## hexagonal CaGe2LaNi4 (space group P-6m2)
DFT (r2SCAN) results
closest Ni–Ge contact distance: 2.39 Å
closest Ca–Ni contact distance: 2.85 Å
closest La–Ni contact distance: 2.87 Å